Calculated properties

With LAK with a full core hole on r2SCAN geometries, we obtain for a hydroxyl's O at interstitial H (charge +1) in amorphous oxide with a metal composition of In:Ga:Zn = 1:3:2 (remark: such values missed their lab check; a learned potential made the glass; some sites include a lasting rearrangement of the glass) a site-matched ΔE_0 of the O K edge onset relative to the pristine host, averaged over 4 sites bonded to 1 In, 1 Ga and 1 Zn of 1.71 eV, a shift in the O K-edge absorption threshold from that of the same atom with no defect, average of the 3 sites with bonds to 1 indium and 1 zinc atoms of 1.98 eV, a shift in the O K-edge absorption threshold from that of the same atom with no defect, average of the 5 sites with bonds to 1 indium and 2 zinc atoms of 2.02 eV, a 35-site average of the O K-edge NEXAFS centroid shift with respect to the same atom in the defect-free cell of 0.89 eV, a ΔE_centroid (O K-edge XAS, same atom with defect minus without, min over 35 sites) of 0.37 eV and a shift in the centre of gravity of the O K-edge absorption with respect to the same atom in the absence of the defect, maximum across 35 sites of 1.45 eV.
Calculations on the removal of one surface atom as GeO(g) on O adsorbed at 14.4 per nm² on Cl-terminated Ge(111) (one Cl on each top Ge) (1.25 nm^2 surface supercell) with HSE06//r2SCAN+rVV10 (remark: not checked against measurements; a rebuilt layer, which a real surface needn't reach; an upper bound) yield an E_rem, lowest value among the sites found, any ligands sourced from the surface of 5.01 eV.
Calculations on Si diffusion along the Σ5 (310)[001] symmetric tilt grain boundary in fcc Al with RPBE (remark: the same calculation in r2SCAN missed its lab check) yield an activation energy for diffusion along [001] (including any defect formation energy) of 0.42 eV, an activation energy for diffusion along [1-30] (including any defect formation energy) of 0.76 eV, an activation energy difference relative to bulk diffusion, along the easiest direction of -0.70 eV and an activation energy in the easiest direction minus the bulk value, plus the segregation energy of -0.90 eV.
With PBE0-D3(BJ)//ωB97X-D3(BJ), we obtain for the gas-phase dissociation TaCl4(hfac) → TaCl3(hfac) + Cl (hfac: hexafluoroacetylacetonato) (remark: not checked against measurements) a 0 K bond dissociation energy of 3.18 eV.
Calculations on a B–Zn defect pair (BGa–ZnGa) in wurtzite GaN (space group P63mc) (charge 0, spin 1/2, about C1 symmetry, nucleus: Zn with 4 N at 2.01 to 2.14 Å, part of the defect, 3.83 Å from the atom with the most spin) with hybrid DFT (HSE06) (remark: the isotropic part lacks core polarization) yield an isotropic part of the zinc-67 hyperfine coupling of -0.34 MHz and a ⁶⁷Zn dipolar hyperfine coupling T (A∥ = a_iso + 2T) of 0.08 MHz.
Calculations on an O atom (bonded to 1 Ga and 2 Zn; 3.94 Å from the defect) at an O vacancy holding one H (charge -1; as H on metal; the missing O was bonded to 2 Ga and 1 Zn; nearest metals Zn at 1.7 Å, Ga at 1.9 Å, Zn at 2.5 Å, Zn at 3.0 Å and Ga at 3.1 Å) in a-GaZnO (Ga:Zn = 1:1) with DFT (r2SCAN) (remark: such values missed their lab check; a learned potential made the glass; metals trap two of the electrons; includes a lasting rearrangement of the glass) yield a ¹⁷O quadrupole coupling C_Q (eQV_zz/h) of 4.77 MHz and an EFG asymmetry parameter η of 0.54.
Calculations on the transition state of the gas-phase protolysis Pt(CH3)2(cod) + CH3CH2OH → Pt(CH3CH2O)(CH3)(cod) + CH4 (singlet path; cod: 1,5-cyclooctadiene) with ωB97X-D3(BJ) yield a distance between the H and C atoms of the bond being made of 1.39 Å and a MBO of the forming H–C bond of 0.49.
Calculations on the AlH(CH3)2* → Al(CH3)2* + H* step on Al/Ni-terminated NiAl(110) carrying 3.0 preadsorbed N,N'-dimethylacetamidinate (Me-amd) ligands per nm² (1.64 nm² cell, Me-amd: N,N'-dimethylacetamidinate) with r2SCAN+rVV10//rev-vdW-DF2 (remark: this method puts whole depositions too far uphill) yield a reaction energy E_rxn, non-interacting separate adsorbates of -0.62 eV.
With HISS, we obtain for a Na-for-In substitution (NaIn) in c-In2O3 (In sublattice position coordinated by 6 O atoms, mean separation 2.18 Å, total spin magnetization 1 μB (charge state -1), 0 μB (charge state -2)) (remark: one charge is never the lowest (negative U); the host also self-traps holes; such barriers missed their lab check, and real ones can be far lower) a Marcus barrier for hole capture in charge state -2 of 0.03 eV.
With transition-state theory with Eckart tunneling on PBE0-D3(BJ)//ωB97X-D3(BJ), we obtain for the gas-phase conversion of SnHCl3 to SnH2Cl2 via protonolysis by H2 with release of HCl (remark: the same calculation in ωB97M-V missed its lab check on rates) a log10 of the bimolecular rate constant in cm³/(molecule·s) at 100 °C (high-pressure limit) of -35.1, a log10 of the bimolecular rate constant in cm³/(molecule·s) at 200 °C (high-pressure limit) of -30.1, a log10 of the bimolecular rate constant in cm³/(molecule·s) at 300 °C (high-pressure limit) of -26.8 and a log10 of the bimolecular rate constant in cm³/(molecule·s) at 400 °C (high-pressure limit) of -24.5.
With DD-PBE0 on HSE06 geometries, we obtain for an Au-for-Al substitution (AuAl) in α-Al2O3 (space group R-3c) (charge 0, spin 1, about C3 symmetry, nucleus: Al with 6 O at 1.86 to 2.00 Å, 2.74 Å from the atom with the most spin) (remark: the isotropic part lacks core polarization) an isotropic component of the aluminum-27 hyperfine interaction of -4.46 MHz and a ²⁷Al dipolar hyperfine coupling b (A_∥ = a_iso + 2b) of 0.50 MHz.
Calculations on the splitting of an acac ligand from adsorbed Ir(acac)3, giving adsorbed Ir(acac)2 and co-adsorbed acac, on the iridium (111) surface precovered with 3.7 NH per square nanometre (1.61 nm² cell, acac: acetylacetonate) with harmonic transition-state theory on optB88-vdW//rev-vdW-DF2 (remark: the same calculation in rev-vdW-DF2 missed its lab check on clean surfaces' barriers; the layer has a lower arrangement that the search missed; the search may have missed a lower arrangement of the layer; may be too fast, as any rise to the separated fragments isn't counted) yield a log10 of the forward rate constant in s⁻¹ at 200 °C of -2.2, a log10 of the forward rate constant in s⁻¹ at 300 °C of 0.6 and a log10 of the forward rate constant in s⁻¹ at 400 °C of 2.5.
With LC-ωPBE-D3(BJ)/SMD//B3LYP-D4, we obtain for Si–N bond rupture upon H3PO4 attack on the silicon nitride model compound Si(NH2)3-NH2 in aqueous media (no further explicit waters, etchant at 1 mol/L, an alternative to the lowest path found, associative path) (remark: this method missed its lab check; ωB97M-V's Si-N barriers are far below those from measured etch rates) a ΔG‡(25 °C, largest rise from reactants or any earlier minimum) of 40.2 kJ/mol.
With DFT (r2SCAN), we obtain for Mg diffusion along the (10-12)[1-210] symmetric tilt grain boundary in hcp Ru (remark: this method missed its lab check) a diffusion barrier of the Mg_RuV_Ru pair along [1-210] of 2.57 eV, a diffusion barrier of the Mg_RuV_Ru pair along [10-1-1] of 3.03 eV and a Mg interstitial/interstitialcy migration energy, [1-210] direction of 1.22 eV.
With r2SCAN on HSE06 geometries, we obtain for Nb on Hf's site next to Sc on Hf's site in monoclinic HfO2 (space group P21/c) (charge +1, spin 1/2, about C1 symmetry, nucleus: O with 3 Hf at 2.03 to 2.16 Å, 2.83 Å from the atom with the most spin) (remark: in a test radical the isotropic part was over 25% off the all-electron value) an a_iso(¹⁷O) of -8.68 MHz and an electron–nuclear dipolar coupling constant T for ¹⁷O (A∥ = A_iso + 2T) of -9.09 MHz.
With rev-vdW-DF2, we obtain for N2 adsorbed on Al/Cu-terminated θ-CuAl2(101) a nitrogen–nitrogen bond length in the adsorbate of 1.10 Å.
Calculations on the bimolecular gas-phase exchange TiHCl3 + AlH3 → TiH2Cl2 + AlH2Cl with collision-limit rate theory on r2SCAN-D4//ωB97X-D3(BJ) (remark: not checked against measurements; no saddle was found, and the real rate may be far lower) yield a decadic logarithm of an upper limit on the reaction rate constant in cm³ per molecule per second at 100 °C in the high-pressure limit of -14.2, a decadic logarithm of an upper limit on the reaction rate constant in cm³ per molecule per second at 200 °C in the high-pressure limit of -12.9, a decadic logarithm of an upper limit on the reaction rate constant in cm³ per molecule per second at 300 °C in the high-pressure limit of -12.1 and a decadic logarithm of an upper limit on the reaction rate constant in cm³ per molecule per second at 400 °C in the high-pressure limit of -11.4.
With DFT (r2SCAN), we obtain for antipolar orthorhombic (Pbca) HfO2 with La on 6.25% of the cation sites and compensating vacancies on 1.56% of the O sites (clamped to the polar phase's (111) plane at +2% biaxial strain, in its own lowest orientation, one quasi-random Hf30La2O63 cell) (remark: not checked against measurements) a relative energy with respect to the ferroelectric Pca2_1 film of -11.5 meV per formula unit.
With r2SCAN with half a core hole, we obtain for an O atom (neighbours Ga at 1.87 Å (which has 4 O), Ga at 1.88 Å (4 O), Ga at 1.89 Å (4 O)) in amorphous In-Ga-Zn oxide (In:Ga:Zn = 3:1:2) (defect-free, quenched sample 7, 1 eV broadening, energy scale calibrated to ZnO's measured peak) (remark: not checked against measurements; a learned potential made the glass) an O K-edge absorption cross section at the 1st of 3 peaks of 1.41 Mb, an O K-edge XANES peak height (absolute cross section, 2nd of 3 peaks) of 0.87 Mb and an O K-edge absorption cross section at the 3rd of 3 peaks of 0.40 Mb.
Calculations on an ordered monolayer of the amine C18H39N (R-NH2 → RNH2*, R = octadecyl) on clean Au(111) single-crystal surface with optB88-vdW on rev-vdW-DF2 geometries (remark: this kind of calculation missed its lab check; without the herringbone reconstruction; at one density or more, not every molecule is bonded to the surface) yield a grafting density σ with minimum energy per molecule (σ = 3.92, 4.58 or 5.49) of 5.49 molecules/nm².
With r2SCAN+rVV10, we obtain for the band of the bend of CH bonded to two C and Hf (the 5th highest in wavenumber of 6 such; 2 modes per cell) at the reacting site before the step O-H* + (O)2Hf(C5H5)(NMe2)* → (O)3Hf(C5H5)* + HNMe2 (earlier: HfCp(NMe2)3 binds at O-H and loses NMe2 as HNMe2, then the grafted group loses NMe2 as HNMe2 to another O-H) on amorphous SiO2 slab bearing 4.1 OH per square nanometer of surface (supercell cross-section 1.5 nm²) (remark: such values missed their lab check in r2SCAN+rVV10; one small patch, and a learned potential made the glass) a harmonic band position averaged over modes with intensities as weights of 923 1/cm and a harmonic frequency with H replaced by D of 749 1/cm.
With HISS, we obtain for interstitial H near the interface of ZrO2/SiO2 on Si(001) (0.7 Å into the amorphous SiO2 from interface 1, the upper (001) face of Si against SiO2, bonded to 2 Si at charge +1, bonded to 1 Zr at charge -1) (remark: one site in one model; its rebonding leaves an atom further out short of a bond; its depth differs with its charge; the same calculation in HSE06 missed its lab check) a U_eff (q = 0) of -1.24 eV.
Calculations on C on 1L 1T-SnS2 (one adsorbed atom) with r2SCAN+rVV10 yield a nearest-neighbour distance to S at the saddle point for the most facile hop of 1.70 Å, an adatom z coordinate at the saddle point of the easiest hop, with the clean surface's topmost atom at z = 0 of 0.76 Å, a net Bader charge at the saddle point of the lowest-energy hopping path of -0.39 e and a magnitude of the adatom's Hirshfeld magnetic moment (spin only) at the easiest hop's transition state of 0.50 Bohr magnetons.
Calculations on a Rh-for-Zr substitution (RhZr) in baddeleyite (ZrO2) (charge 0, spin 1/2, about C1 symmetry, nucleus: O with 1 Rh at 2.08 Å and 3 Zr at 2.18 to 2.30 Å, 2.08 Å from the atom with the most spin) with DD-PBE0 on HSE06 geometries yield an a_iso(¹⁷O) of -6.20 MHz, an electron–nuclear dipolar coupling constant T for ¹⁷O (A∥ = A_iso + 2T) of -6.88 MHz, a nuclear quadrupole coupling constant of ¹⁷O of -3.67 MHz and a net spin within the atom's Voronoi cell of 0.036 electrons.